Simulation summary

Fe$_{3}$Pt$_{5}$ (C2/c, no. 15), Co substitutional on Fe (Co$_{Fe}$) (next to 4 Fe and 8 Pt), 1 out of 12 by DFT (PBEsol) → electronic DOS in a window of about ±0.4 eV centered on the Fermi energy 0.868 states/eV per atom, spin polarization near E$_{F}$ -38.25 %, net spin magnetic moment per cell 42.88 μB, largest local magnetic moment (spin contribution) 3.093 μB
LaAu5Ga2Sn (P4/mmm), neutral Au vacancy (8-fold site), 36-atom cell by r2SCAN meta-GGA → electronic DOS in a window of about ±0.4 eV centered on the Fermi energy 0.383 states/eV per atom
Sc$_{2}$Zn$_{3}$In$_{3}$ (Pmmm, no. 47) by HISS → electronic DOS in a window of about ±0.4 eV centered on the Fermi energy 0.364 states/eV per atom
damiaoite (PtIn$_{2}$) by LDA (VWN) → electronic DOS in a window of about ±0.4 eV centered on the Fermi energy 0.396 states/eV per atom
BaAuSn3 (I4mm) by DFT (PBEsol) → electronic DOS in a window of about ±0.4 eV centered on the Fermi energy 0.309 states/eV per atom
Pd$_{8}$Cu$_{2}$In (C2/m, no. 12) by r2SCAN+SOC → electronic DOS in a window of about ±0.4 eV centered on the Fermi energy 0.861 states/eV per atom
Fe$_{2}$TlSnO$_{6}$ (R3, no. 146), As substitutional on Sn (As$_{Sn}$), 1 out of 4 by r2SCAN meta-GGA (remark: doubtful: the cells may differ in a second way, such as a distortion that only some of them made, so their differences needn't come from the stated change) → electronic DOS in a window of about ±0.4 eV centered on the Fermi energy 0.280 states/eV per atom, spin polarization near E$_{F}$ -38.27 %, net spin magnetic moment per cell 1.012 μB
Ca$_{2}$Ir$_{3}$PdGe$_{4}$ (P$\bar{4}$m2, no. 115), neutral Ge self-interstitial (Ge$_{i}$), supercell of 30 atoms by r2SCAN meta-GGA → electronic DOS in a window of about ±0.4 eV centered on the Fermi energy 0.449 states/eV per atom
YScSe2 (R-3m), Cl substituting for Se, 1 in 14 by OFR2 → electronic DOS in a window of about ±0.4 eV centered on the Fermi energy 0.580 states/eV per atom
BaIrNiZn (R3m, no. 160), Au substitutional on Zn (Au$_{Zn}$), 1 out of 8 by DFT-LDA → electronic DOS in a window of about ±0.4 eV centered on the Fermi energy 0.768 states/eV per atom
Sc$_{7}$P$_{3}$ (P6$_{3}$mc, no. 186), Nb substitutional on Sc (Nb$_{Sc}$) (site 1 of 3), 1 out of 28 by HSE06 hybrid DFT → electronic DOS in a window of about ±0.4 eV centered on the Fermi energy 0.532 states/eV per atom
Ta$_{6}$FeAlGa (P$\bar{6}$, no. 174) by r2SCAN meta-GGA → electronic DOS in a window of about ±0.4 eV centered on the Fermi energy 0.579 states/eV per atom
Mn$_{2}$Pd$_{4}$MgBi (C2/m, no. 12) by DFT (PBEsol) → electronic DOS in a window of about ±0.4 eV centered on the Fermi energy 0.448 states/eV per atom, spin polarization near E$_{F}$ -12.99 %, largest local magnetic moment (spin contribution) 3.985 μB
Fe2CoGe (F-43m), Al substituting for Ge, 1 in 8 by DFT (PBEsol) → electronic DOS in a window of about ±0.4 eV centered on the Fermi energy 0.640 states/eV per atom, spin polarization near E$_{F}$ 1.91 %, net spin magnetic moment per cell 39.31 μB, largest local magnetic moment (spin contribution) 2.674 μB
CoAlSi (F$\bar{4}$3m, no. 216), neutral Si-site vacancy (V$_{Si}$), supercell of 24 atoms by rev-vdW-DF2 → electronic DOS in a window of about ±0.4 eV centered on the Fermi energy 0.617 states/eV per atom
Mg$_{2}$NbIn (P4/mmm, no. 123), neutral In-site vacancy (V$_{In}$), supercell of 32 atoms by r2SCAN meta-GGA → electronic DOS in a window of about ±0.4 eV centered on the Fermi energy 0.444 states/eV per atom
Sn$_{4}$SiGe$_{5}$ (Cm, no. 8), neutral Ge-site vacancy (V$_{Ge}$) (site 4 of 5), supercell of 30 atoms by DFT-LDA → electronic DOS in a window of about ±0.4 eV centered on the Fermi energy 0.198 states/eV per atom
Ta2WSe4Te2 (P3m1), As substituting for Se (site 2 of 4), 1 in 16 by v2-sregTM (remark: doubtful: the cell's symmetry or starting geometry may have kept it from a lower structure) → electronic DOS in a window of about ±0.4 eV centered on the Fermi energy 0.573 states/eV per atom
Mn$_{3}$FeAl$_{4}$ (P4/mmm, no. 123), Ga substitutional on Fe (Ga$_{Fe}$), 1 out of 4 by DFT (PBEsol) → electronic DOS in a window of about ±0.4 eV centered on the Fermi energy 0.685 states/eV per atom, spin polarization near E$_{F}$ -33.46 %, net spin magnetic moment per cell 27.62 μB, largest local magnetic moment (spin contribution) 2.314 μB
RhCo$_{7}$ (Fm$\bar{3}$m, no. 225), Mn substitutional on Rh (Mn$_{Rh}$), 1 out of 4 by r2SCAN meta-GGA → electronic DOS in a window of about ±0.4 eV centered on the Fermi energy 0.729 states/eV per atom, spin polarization near E$_{F}$ -62.77 %
Sc$_{4}$BiAs$_{2}$ (P2$_{1}$/m, no. 11), neutral Sc-site vacancy (V$_{Sc}$) (8-fold site), supercell of 28 atoms by r2SCAN+D3(BJ) → electronic DOS in a window of about ±0.4 eV centered on the Fermi energy 0.608 states/eV per atom
BaCa$_{2}$LaAg$_{4}$ (R$\bar{3}$m, no. 166), neutral Ca antisite on the La site (Ca$_{La}$), supercell of 32 atoms by DFT (PBEsol) → electronic DOS in a window of about ±0.4 eV centered on the Fermi energy 0.690 states/eV per atom
MoPtPdNi (P4mm) by r2SCAN meta-GGA → electronic DOS in a window of about ±0.4 eV centered on the Fermi energy 0.819 states/eV per atom
Ta5V2C7 (R-3m) by DFT (PBEsol) → electronic DOS in a window of about ±0.4 eV centered on the Fermi energy 0.378 states/eV per atom
copper germanium selenide (Cu$_{2}$GeSe$_{3}$) (P31m, no. 157), Bi substitutional on Ge (Bi$_{Ge}$), 1 out of 6 by DFT (PBEsol) → electronic DOS in a window of about ±0.4 eV centered on the Fermi energy 0.389 states/eV per atom
Sc5BiSe4 (Immm), neutral Sc vacancy (site 2 of 3), 30-atom cell by r2SCAN meta-GGA → electronic DOS in a window of about ±0.4 eV centered on the Fermi energy 0.508 states/eV per atom
MnFe$_{4}$Pt$_{2}$Ni$_{3}$ (P4mm, no. 99), Cu substitutional on Ni (Cu$_{Ni}$) (site 3 of 3), 6.67% Cu-doped by r2SCAN+rVV10 → electronic DOS in a window of about ±0.4 eV centered on the Fermi energy 0.652 states/eV per atom, spin polarization near E$_{F}$ -57.72 %, net spin magnetic moment per cell 94.52 μB, largest local magnetic moment (spin contribution) 3.715 μB
L12 Ni$_{3}$Ge, In substitutional on Ge (In$_{Ge}$), 1 out of 8 by DFT-LDA → electronic DOS in a window of about ±0.4 eV centered on the Fermi energy 0.808 states/eV per atom
Ti$_{5}$Nb$_{5}$Si$_{6}$ (Cm, no. 8), neutral Nb-site vacancy (V$_{Nb}$) (next to 6 Nb, 5 Si and 4 Ti), supercell of 48 atoms by HSE06 hybrid DFT → electronic DOS in a window of about ±0.4 eV centered on the Fermi energy 0.522 states/eV per atom
ScZr$_{9}$In$_{2}$ (P4/mmm, no. 123), Mg substitutional on In (Mg$_{In}$), 1 out of 8 by HSEsol → electronic DOS in a window of about ±0.4 eV centered on the Fermi energy 0.838 states/eV per atom
Ir3Si (I4/mcm) by r2SCAN+rVV10 → electronic DOS in a window of about ±0.4 eV centered on the Fermi energy 0.529 states/eV per atom
Ta$_{2}$NbWSe$_{8}$ (Pmm2, no. 25), P substitutional on Se (P$_{Se}$) (next to 1 Ta and 2 W), 1 out of 16 by r2SCAN-L → electronic DOS in a window of about ±0.4 eV centered on the Fermi energy 0.544 states/eV per atom